r2SCAN predicts that orthorhombic YTaN₂O (Pmc2₁) (P = 10 GPa) (remark: doubtful) has a hole effective mass (harmonic mean over directions) of 0.832 m_0.
HSE06 predicts that tetragonal CaWMnP₂ (I-4m2) has a calculated VBM–CBM gap of 0.00 eV.
MS-B86bl gives tetragonal PdIn₈ (I4/mmm) (remark: doubtful: it includes the strain energy of another functional's geometry) an E_form of -0.03 eV/atom.
PBEsol predicts that In4N2PSb (Amm2) has a volume of 21.8 Å3/atom.
LDA predicts that orthorhombic CBrF₃ (Cmc2₁) (remark: doubtful: it includes the strain energy of another functional's geometry) has an E_form of -1.53 eV/atom.
r²SCAN+D3(BJ) predicts that orthorhombic SiI₃At (Pmn2₁) has a hole effective mass (harmonic mean over directions) of 1.050 m_0.
AK13 predicts that tetragonal Rb₂SrCdSb₂ (P-4m2) has a hole effective mass (harmonic mean over directions) of 0.951 m_0.
BEEF-vdW gives monoclinic Hf₂Zr₂Se₇Te (Pm) a volume of 28.4 Å3/atom.